Simulation summary

Within optB86b-vdW, the (001) surface of TiSe in Pnma, No. 62 (12.5 Å thick film) (remark: doubtful: this method may have relaxed the cell to another structure than the given one) is found to have an electron work function of 4.2 eV.
Within GGA-PBE, PdPtSi2 in Pmc2_1, No. 26 is found to have a formation energy per atom of -0.6 eV atom⁻¹.
Tungsten substituting for molybdenum in AlMoB MAB phase (W doping level: 10%) was studied in r2SCAN meta-GGA, where its density of states N(E) averaged over approximately EF ± 0.4 eV equals 0.203 states/eV per atom.
HfTaSe4 in P2/m was studied in PBE+D3(BJ), where its formation energy per atom equals -1.0 eV atom⁻¹.
Antimony substituting for tellurium in a sheet of MoTe2 (Sb doping level: 12.5%) was studied in HSE06 hybrid DFT (remark: doubtful: the run may have ended in a false, metastable or unconverged electronic or spin state), where its calculated largest energy gap near the Fermi level equals 1.266 eV.
The (110) surface of AlCdCuMn in P4mm, No. 99 (8.0 Å thick film) was studied in GGA-PBEsol, where its surface energy σ equals 1.5 J m-2.
InBP2 in R3m, No. 160 was studied in PBE+D3(BJ) (remark: doubtful: it includes the strain energy of another functional's geometry), where its formation energy per atom equals 0.2 eV atom⁻¹.
The (010) surface of Sn2GeSiO8 in Cmm2, No. 35 (9.6 Å thick film) was studied in RPBE, where its E_vac − E_VBM equals 6.9 eV.